Q: What does r2SCAN+rVV10 give for SrAg$_2$Te$_2$(10$\bar{1}$2) in P$\bar{3}$m1 (terminated by Te over Ag, from the bulk band edges)?
A: The ionisation energy is 4.76 eV.

Task: estimate the HSE06 hybrid DFT result for CaAgF$_3$(010) in Pnma (terminated by F over Ca, from the bulk band edges).
Answer: ionisation energy 6.86 eV